Crystal	Case	Method	Remark	Log10 of the net rate per site in s⁻¹, ignoring competing reactions (150 °C)	Log10 of the net rate per site in s⁻¹, ignoring competing reactions (250 °C)	Log10 of the net rate per site in s⁻¹, ignoring competing reactions (350 °C)	Log10 of the net rate per site in s⁻¹, ignoring competing reactions (450 °C)
methylated amorphous SiO2 with 2.8 Si-CH3/nm² and 1.4 OH/nm² (model of SiOCH)	reaction AsH3 → AsH2* + H* (with the H going to the surface's O, opening one of the surface's Si-O bonds), 1.45 nm² cell, gas at 10 Pa	transition-state theory on rev-vdW-DF2//r2SCAN+rVV10	this method missed its lab check on sticking probabilities; a lower path may exist; one patch of a glass that a learned potential made; the product can fall back, so it assumes a further step that takes 1 s; the slab may have a lower form; with estimated vibrations	-30.6	-27.3	-25.1	-23.5